## a free-standing (001) film of 6 cation layers cut from antipolar orthorhombic (Pbca) ZrO2, indexed on a 10.1 × 5.3 × 5.1 Å cell, with 5 H2O taken up on each face per 53 Å² cell
r2SCAN+rVV10 results
remark: not checked against measurements; some molecules are loosely bound and turn easily; sensitive to the arrangement of H
magnitude of the difference between its faces' vacuum levels: 1.04 eV
change in ionisation energy from the bare film (from the bulk band edge, mean of both faces): -1.13 eV

## substrate-free HfO$_2$ film 5 cation layers thick, cut parallel to the (-111) plane of the monoclinic P21/c crystal, H$_2$O uptake: 6 per 44 Å² per face
LDA on r2SCAN+rVV10 geometries results
remark: not checked against measurements; some molecules are loosely bound and turn easily; sensitive to the arrangement of H
magnitude of the difference between its faces' vacuum levels: 0.01 eV

## substrate-free Hf$_{0.5}$Zr$_{0.5}$O$_2$ film 5 cation layers thick, cut parallel to the (111) plane of the monoclinic P21/c crystal, Hf/Zr in alternate layers, double-sided adsorption, 1 H$_2$O per side, cell area 49 Å²
r2SCAN on r2SCAN+rVV10 geometries results
remark: not checked against measurements; sensitive to the arrangement of H
magnitude of the difference between its faces' vacuum levels: 0.03 eV